DFT results

We ran PBEsol on Pb2CdO3 (I4/mmm) and found that its hole effective mass (harmonic mean over directions) is 0.451 m₀.
When ordered Mg0.5Cd0.25Zn0.25S (P3m1) is calculated with r²SCAN, the hole effective mass (harmonic mean over directions) is 0.611 m₀.
We ran mTASK on TeSe3O (P1) (+4.5% uniaxial strain along [010], other dimensions held) and found that its hole effective mass (harmonic mean over directions) is 0.908 m₀.
We ran r²SCAN on TlNa2SbO4 (I-42m) and found that its hole effective mass (harmonic mean over directions) is 1.774 m₀.
When ordered MoS0.25Se0.75Te (Cm) (+3.6% shear strain between [010] and [100]) is calculated with rev-vdW-DF2, the hole effective mass (harmonic mean over directions) is 1.845 m₀, the strain energy E_s is 1.702 meV per atom and the shear component of the stress tensor is 0.645 GPa.
When ordered Sn2ZnSe2.5Te0.5 (P3m1) is calculated with r²SCAN (remark: doubtful: the gap is so narrow that the bands may be inverted), the hole effective mass (harmonic mean over directions) is 0.380 m₀.
We ran r²SCAN on BaSe (Pm-3m) and found that its hole effective mass (harmonic mean over directions) is 0.398 m₀.
When PbAlAgSe4 (I-4) is calculated with r²SCAN, the hole effective mass (harmonic mean over directions) is 0.268 m₀.
We ran PBEsol on GeSi6C7 (Imm2) and found that its hole effective mass (harmonic mean over directions) is 0.511 m₀.
We ran PBEsol on Al7As3Sb4 (R3m) and found that its hole effective mass (harmonic mean over directions) is 0.240 m₀.
We ran PBEsol on MgCd3Se3Te (Amm2) (on the lattice of MgZn3Se3Te) (remark: doubtful: a control may not isolate what it is meant to, or may not be quite as described) and found that its hole effective mass (harmonic mean over directions) is 0.263 m₀.
We ran r²SCAN+D3(BJ) on CH3Cl3Sn (Pnma) (+3.6% shear strain between [001] and [010]) (remark: doubtful) and found that its hole effective mass (harmonic mean over directions) is 1.427 m₀.
When Mg6S2SeTe3 (P3m1) is calculated with r²SCAN, the hole effective mass (harmonic mean over directions) is 0.554 m₀.
When C3H12AlN (R3m) (at 2 GPa) is calculated with r²SCAN+D3(BJ) (remark: doubtful), the hole effective mass (harmonic mean over directions) is 2.916 m₀.
We ran TASK on V2Ag2MgBaO8 (P-3) and found that its hole effective mass (harmonic mean over directions) is 2.258 m₀.
When CH8N4O4Se (P-1) is calculated with optB88-vdW (remark: doubtful), the hole effective mass (harmonic mean over directions) is 4.517 m₀.
When perovskite TaKO3 (+1% biaxial strain in the (110) plane, other dimensions held) is calculated with HSE06 (remark: doubtful), the hole effective mass (harmonic mean over directions) is 1.461 m₀.
We ran TASK on CdTaNO2 (P4mm) and found that its hole effective mass (harmonic mean over directions) is 1.198 m₀.
When K5LiSbAs (R3m) is calculated with PBEsol (remark: doubtful), the hole effective mass (harmonic mean over directions) is 1.317 m₀.
When PbGe4O9 (C2) (+1.2% uniaxial strain along [100]) is calculated with LAK (remark: doubtful), the hole effective mass (harmonic mean over directions) is 3.130 m₀.
When ordered Sc0.125Al0.75Ga0.125N (P3m1) is calculated with PBEsol, the hole effective mass (harmonic mean over directions) is 0.805 m₀ and the median optical excitation energy is 7.765 eV.
We ran PBEsol on Tl2MgSiTeSe3 (Cm) and found that its hole effective mass (harmonic mean over directions) is 0.398 m₀ and its median optical excitation energy is 3.816 eV.
When ZnGaInO4 (R3m) (+3% shear strain between [11-20] and [1-100]) is calculated with vdW-DF-C09 (remark: doubtful), the hole effective mass (harmonic mean over directions) is 1.085 m₀.
We ran WC on Mg6Te5Se (C2/m) (-3.6% uniaxial strain along [010]) (remark: doubtful: the gap is so narrow that the bands may be inverted) and found that its hole effective mass (harmonic mean over directions) is 0.293 m₀.
We ran r²SCAN on Mg2ZnS2Se (C2) and found that its hole effective mass (harmonic mean over directions) is 0.496 m₀.
We ran PBEsol on In2Sc2YN5 (R3m) (+1% uniaxial strain along [0001]) and found that its hole effective mass (harmonic mean over directions) is 0.412 m₀, its strain energy E_s is 1.167 meV per atom and its longitudinal stress in uniaxial tension (+) or compression (−) is 3.220 GPa.
When ZnSnSSe (P3m1) (+3% biaxial strain in the (0001) plane, other dimensions held) is calculated with LAK, the hole effective mass (harmonic mean over directions) is 0.509 m₀.
We ran PBEsol on ZrAl4GeO10 (Amm2) and found that its hole effective mass (harmonic mean over directions) is 1.280 m₀.
When orthorhombic BaSiO3 (at 6 GPa) is calculated with PBEsol, the hole effective mass (harmonic mean over directions) is 4.789 m₀.
When C14H9I (Pnma) (at 3 GPa) is calculated with rVV10 (remark: doubtful), the hole effective mass (harmonic mean over directions) is 1.972 m₀.
When K4Au2PBi (Amm2) (-1% uniaxial strain along [100]) is calculated with LAK (remark: doubtful), the hole effective mass (harmonic mean over directions) is 1.257 m₀.
When C4H8N2O2Se (P-1) (-3% uniaxial strain along [010]) is calculated with LDA, the hole effective mass (harmonic mean over directions) is 3.627 m₀.